[DFT (r2SCAN)] monoclinic Ga6Rh (C2/c, monoclinic): average Bader volume of Rh = 18.7 Å^3, average Bader volume of Ga = 15.9 Å^3
[DFT (r2SCAN)] triclinic Rb2UO2Cl4·2H2O (P-1, triclinic): average Bader volume of Rb = 27.1 Å^3, average Bader volume of U = 16.1 Å^3, average Bader volume of O = 19.3 Å^3, average Bader volume of H = 2.7 Å^3, average Bader volume of Cl = 35.2 Å^3
[DFT (r2SCAN)] Sr3Pt2In3 (C2/m): average Bader volume of Sr = 21.0 Å^3, average Bader volume of Pt = 29.1 Å^3, average Bader volume of In = 35.8 Å^3
[r²SCAN+rVV10] trigonal GaHgSeCl (P3m1, trigonal): average Bader volume of Hg = 37.2 Å^3, average Bader volume of Ga = 13.2 Å^3, average Bader volume of Se = 29.9 Å^3, average Bader volume of Cl = 30.5 Å^3